compound & case & method & remark & result \\
\hline
OH/NH-terminated β-Si$_3$N$_4$(0001) (6.0 OH/nm², 6.0 NH/nm²) & etch step (*N)2(*NH)SiF + HF(g) → (*N)(*NH)SiF2 + *NH (HF breaking the Si-N back bond (to *N), with a neighbouring group of the surface as the proton's relay), supercell cross-section 1.50 nm² & rev-vdW-DF2//r2SCAN+rVV10 & r2SCAN+rVV10 missed its lab check on barriers; a higher saddle may lie on the way; a lower path may exist; the surface is metastable, as it has a lower form & barrier height ΔE‡ above the adsorbed pre-reaction complex 2.23 eV; ΔE‡ measured from the separated reactants 1.65 eV; energy barrier for the reverse reaction 1.32 eV \\
alpha-cristobalite SiO$_2$ (101) surface, single silanol coverage 4.9 /nm² & reaction O-H* + SiMe3(NMe2) + H2O → O-SiMe3* + HNMe2 + H2O (first ligand exchange), periodic surface cell, 1.63 nm² & RPBE//r2SCAN+rVV10 & r2SCAN+rVV10 missed its lab check on barriers; a lower path may exist & activation energy (largest minimum-to-saddle rise) 1.00 eV \\
hydrogen-passivated Ge(100)-2×1 surface with one hydrogen atom on each dimer atom & etch step (*Ge)2(*GeH)GeF + HCl(g) → (*Ge)2GeClF + *GeH2 (HCl breaking the Ge-Ge dimer bond), supercell cross-section 1.28 nm² & rev-vdW-DF2//r2SCAN+rVV10 & r2SCAN+rVV10 missed its lab check on barriers & barrier height ΔE‡ above the adsorbed pre-reaction complex 1.30 eV \\